Calculated properties

wurtzite GaN alloyed with Li and Zr at 4.17% and 8.33% of the cation sites, respectively, stress-free, one quasi-random Ga42Zr4Li2N48 cell, single domain | HSE06 (remark: the same calculation in r2SCAN+rVV10 missed its lab check) | piezoelectric coefficient d$_{33}$: 4.5 pm/V | piezoelectric coefficient d$_{31}$: -2.0 pm/V | piezoelectric coefficient d$_{15}$: -3.2 pm/V | d33,f (clamped film, along c): 3.22 pm/V
wurtzite AlN alloyed with Zn and Mo at 25% and 8.33% of the cation sites, respectively, stress-free, one quasi-random Al32Zn12Mo4N48 cell, single domain | HSE06 (remark: the same calculation in r2SCAN+rVV10 missed its lab check) | piezoelectric coefficient d$_{33}$: 5.5 pm/V | piezoelectric coefficient d$_{31}$: -2.1 pm/V | piezoelectric coefficient d$_{15}$: -2.6 pm/V | d33,f (clamped film, along c): 4.13 pm/V
polar orthorhombic (Pca21) Hf$_{0.5}$Zr$_{0.5}$O$_{2}$ with Gd on 12.5% of the cation sites and Nb on 12.5% of the cation sites, stress-free, one quasi-random Hf12Zr12Gd4Nb4O64 cell, single domain, axis 1 the long one and 3 along the polarization as counted from fluorite | LDA (remark: not checked against measurements; uncertain, as one strain is very soft) | piezoelectric coefficient d$_{33}$: -4.1 pm/V | piezoelectric coefficient d$_{31}$: -2.0 pm/V | piezoelectric coefficient d$_{32}$: -2.4 pm/V | piezoelectric coefficient d$_{15}$: -2.4 pm/V | piezoelectric coefficient d$_{24}$: 10.4 pm/V
wurtzite Al$_{0.75}$Sc$_{0.25}$N with oxygen substituted on 6.25% of anion sites and a compensating cation-vacancy concentration of 2.08% of cation sites, stress-free, one quasi-random Al35Sc12N45O3 cell, single domain | LDA (remark: the same calculation in r2SCAN+rVV10 missed its lab check) | piezoelectric coefficient d$_{33}$: 16.1 pm/V | piezoelectric coefficient d$_{31}$: -5.9 pm/V | piezoelectric coefficient d$_{15}$: -3.0 pm/V | d33,f (clamped film, along c): 9.63 pm/V
wurtzite GaN with Zn on 16.7% of the cation sites and Sn on 16.7% of the cation sites, stress-free, one quasi-random Ga32Zn8Sn8N48 cell, single domain | PBEsol (remark: the same calculation in r2SCAN+rVV10 missed its lab check; the gap is narrow, which makes responses unsure) | piezoelectric coefficient d$_{33}$: 3.9 pm/V | piezoelectric coefficient d$_{31}$: -2.0 pm/V | piezoelectric coefficient d$_{15}$: -4.2 pm/V | d33,f (clamped film, along c): 2.76 pm/V
Sc-doped wurtzite GaN with Sc on 29.2% of cation sites, stress-free, one quasi-random Ga34Sc14N48 cell, single domain | r2SCAN (remark: the same calculation in r2SCAN+rVV10 missed its lab check) | piezoelectric coefficient d$_{33}$: 9.2 pm/V | piezoelectric coefficient d$_{31}$: -3.7 pm/V | piezoelectric coefficient d$_{15}$: -3.1 pm/V | d33,f (clamped film, along c): 5.76 pm/V
wurtzite GaN with Be on 8.33% of the cation sites and Si on 8.33% of the cation sites, stress-free, one quasi-random Ga40Be4Si4N48 cell, single domain | PBEsol (remark: the same calculation in r2SCAN+rVV10 missed its lab check) | piezoelectric coefficient d$_{33}$: 2.3 pm/V | piezoelectric coefficient d$_{31}$: -1.3 pm/V | piezoelectric coefficient d$_{15}$: -2.7 pm/V | d33,f (clamped film, along c): 1.66 pm/V
Gd-doped wurtzite AlN with Gd on 16.7% of cation sites, stress-free, one quasi-random Al40Gd8N48 cell, single domain | LDA (remark: the same calculation in r2SCAN+rVV10 missed its lab check) | piezoelectric coefficient d$_{33}$: 9.7 pm/V | piezoelectric coefficient d$_{31}$: -4.3 pm/V | piezoelectric coefficient d$_{15}$: -5.1 pm/V | d33,f (clamped film, along c): 6.10 pm/V